Computed values

ordered CuSn0.5Ge0.5O3 (space group #25) ((001) biaxial strain, ε = -1%) was studied in rev-vdW-DF2, where its average DOS within approximately ±0.2 eV of the Fermi level equals 0.476 states/eV per atom, its strain-induced change in total energy equals 1.675 meV per atom and its average in-plane normal stress (+ tensile, − compressive) equals -1.849 GPa. BeCu2I4 (space group I-42m) was studied in PBEsol, where its electron effective mass equals 0.23 m_0. Ta4ReSe10 (space group #8) was studied in r2SCAN (remark: doubtful: it includes the strain energy of another functional's geometry), where its formation energy from the elements equals -0.85 eV per atom. TaPt (space group #221) was studied in PET-OMat-S (machine-learned potential), where its cell volume per atom equals 17.1 A^3/atom. Within r2SCAN+D3(BJ), hafnium triselenide (space group #11) (-1% [100] uniaxial strain) is found to have a strain-induced change in total energy of 0.834 meV per atom and a uniaxial stress (tension positive) of -1.090 GPa. Within r2SCAN+rVV10, Sn2GeZnSe4 (space group #6) is found to have a cell parameter a of 4.800 Å, a lattice constant b of 3.966 Å, a unit-cell edge length c of 11.07 Å, a mass density of 5.457 g/cm³, an avg. NN distance r_NN of 2.554 Å and a cell angle beta (conventional cell) of 93.38 degrees. Within PBEsol, TlCrF6 (space group R-3) is found to have a cell parameter a of 5.147 Å, a unit-cell edge length c of 14.19 Å, a mass density of 5.669 g/cm³ and an avg. NN distance r_NN of 1.930 Å. Within LDA, C4O2Se4 (space group #14) is found to have a calculated band gap E_g of 2.41 eV.